Simulation summary

Task: estimate the optB88-vdW result for CaYSeS (R3m).
Answer: near-Fermi-level density of states (DOS, window half-width ≈ 0.4 eV) 0.365 states/eV per atom

Task: estimate the HSE12 result for a Hf atom occupying a Ta lattice site in Co₂Ta (Fd3̄m) (on 1 of 8 sublattice sites) (remark: doubtful: the cells may be in different spin or electronic states, so their differences needn't come from the stated change).
Answer: near-Fermi-level density of states (DOS, window half-width ≈ 0.4 eV) 0.541 states/eV per atom, spin polarization P close to the Fermi level 9.56 %, total spin moment ms of the cell 27.49 Bohr magnetons and highest spin moment of any atom 1.904 Bohr magnetons

Q: What does r2SCAN give for CsKHf2Te4 (Pm)?
A: The near-Fermi-level density of states (DOS, window half-width ≈ 0.4 eV) is 0.479 states/eV per atom and the formation energy referenced to the R3m phases of KHfTe₂ and CsHfTe₂ is 12.60 meV/atom.

Q: What does PBEsol+D3(BJ) give for infinite-layer CuCaO₂?
A: The near-Fermi-level density of states (DOS, window half-width ≈ 0.4 eV) is 0.194 states/eV per atom.

Task: estimate the vdW-DF-C09 result for an O atom occupying a N lattice site (next to 3 Hf and 3 V) in VTiHf₂N₄ (R3̄m) (doped with 25% oxygen).
Answer: near-Fermi-level density of states (DOS, window half-width ≈ 0.4 eV) 0.486 states/eV per atom, spin polarization P close to the Fermi level 15.75 %, total spin moment ms of the cell 1.052 Bohr magnetons and highest spin moment of any atom 1.019 Bohr magnetons

Q: What does GAM give for CuV₅Si₂ (P4̄m2) (remark: doubtful: the average over energy may be far from the value at the Fermi level itself, and can even change the other way)?
A: The near-Fermi-level density of states (DOS, window half-width ≈ 0.4 eV) is 0.865 states/eV per atom.

Task: estimate the r2SCAN result for OsFeMn₁₀ (P1).
Answer: near-Fermi-level density of states (DOS, window half-width ≈ 0.4 eV) 1.243 states/eV per atom and formation energy referenced to the Cm phases of Mn₅Fe and Mn₅Os -5.502 meV/atom

Task: estimate the PBEsol result for a neutral Ga vacancy (14-fold site) in MnCo5Ga6 (Immm) (24-atom cell).
Answer: near-Fermi-level density of states (DOS, window half-width ≈ 0.4 eV) 0.636 states/eV per atom, spin polarization P close to the Fermi level -22.62 %, total spin moment ms of the cell 4.878 Bohr magnetons and highest spin moment of any atom 2.740 Bohr magnetons

Task: estimate the PBEsol result for Ag6Cu (I4/mmm).
Answer: near-Fermi-level density of states (DOS, window half-width ≈ 0.4 eV) 0.266 states/eV per atom

Task: estimate the optPBE-vdW result for Au substituting for Mg in Mg2Pd8Zn (P4/mmm) (25% Au).
Answer: near-Fermi-level density of states (DOS, window half-width ≈ 0.4 eV) 0.815 states/eV per atom

Q: What does r2SCAN give for a Fe atom occupying a Co lattice site in Co₂CaSiP (I4mm) (on 1 of 10 sublattice sites)?
A: The near-Fermi-level density of states (DOS, window half-width ≈ 0.4 eV) is 0.513 states/eV per atom.

Q: What does HSE06 give for a neutral Al antisite on the Ru site (site 2 of 2) in Al₃CoRu₂ (P4/nmm) (cell size N_atoms = 24)?
A: The near-Fermi-level density of states (DOS, window half-width ≈ 0.4 eV) is 0.185 states/eV per atom.

Task: estimate the r2SCAN result for Cr substituting for Nb (site 1 of 2) in Nb2WMoSe8 (P3m1) (1 in 8).
Answer: near-Fermi-level density of states (DOS, window half-width ≈ 0.4 eV) 0.199 states/eV per atom, spin polarization P close to the Fermi level -34.89 %, total spin moment ms of the cell 6.261 Bohr magnetons and highest spin moment of any atom 2.585 Bohr magnetons

Q: What does r2SCAN give for a neutral O vacancy (next to 2 Mo) in MoBa₂O₄ (I4/mmm) (cell size N_atoms = 35)?
A: The near-Fermi-level density of states (DOS, window half-width ≈ 0.4 eV) is 0.464 states/eV per atom.

Q: What does r2SCAN+D3(BJ)+SOC give for a Li atom occupying a Ga lattice site in Ga₂Au₂Y (I4/mmm) (on 1 of 10 sublattice sites)?
A: The near-Fermi-level density of states (DOS, window half-width ≈ 0.4 eV) is 0.427 states/eV per atom.

Q: What does AM05 give for Si₂CGe (Pm)?
A: The near-Fermi-level density of states (DOS, window half-width ≈ 0.4 eV) is 0.116 states/eV per atom.

Q: What does HSE06 give for a neutral vanadium antisite on the Ir site in AlIrV₆ (Pm3̄) (cell size N_atoms = 32)?
A: The near-Fermi-level density of states (DOS, window half-width ≈ 0.4 eV) is 0.633 states/eV per atom.

Q: What does HISS give for a neutral Al antisite on the Ag site (site 4 of 4) in AlAg₂ (Cm) (cell size N_atoms = 36)?
A: The near-Fermi-level density of states (DOS, window half-width ≈ 0.4 eV) is 0.227 states/eV per atom.

Q: What does SOGGA give for Pd₄Ni₂Ge₃ (Amm2)?
A: The near-Fermi-level density of states (DOS, window half-width ≈ 0.4 eV) is 0.421 states/eV per atom and the formation energy referenced to the P6̄2m phases of Pd₂Ge and Ni₂Ge is 74.89 meV/atom.

Q: What does HSE06 give for neutral interstitial Ge in TaZr₅Ge₄ (P4/m) (cell size N_atoms = 30)?
A: The near-Fermi-level density of states (DOS, window half-width ≈ 0.4 eV) is 0.390 states/eV per atom.

Q: What does HSE06 give for AlCr₃Nb₂ (R3̄m)?
A: The near-Fermi-level density of states (DOS, window half-width ≈ 0.4 eV) is 0.430 states/eV per atom.

Q: What does HSE06 give for PdPtHf₄ (P4/mmm)?
A: The near-Fermi-level density of states (DOS, window half-width ≈ 0.4 eV) is 0.499 states/eV per atom, the VRH shear modulus G is 57.75 GPa, the Young's modulus (Voigt–Reuss–Hill average) is 153.2 GPa, the C11 is 249.8 GPa, the C12 is 91.57 GPa and the C13 is 126.2 GPa.

Q: What does HSE06 give for a neutral Ta vacancy (site 1 of 2) in AlTa₂Zr₃C₂ (P3m1) (cell size N_atoms = 32)?
A: The near-Fermi-level density of states (DOS, window half-width ≈ 0.4 eV) is 0.429 states/eV per atom.

Q: What does LDA give for a neutral Zn antisite on the La site in Zn₄LaMg₈ (I4/mmm) (cell size N_atoms = 52)?
A: The near-Fermi-level density of states (DOS, window half-width ≈ 0.4 eV) is 0.371 states/eV per atom.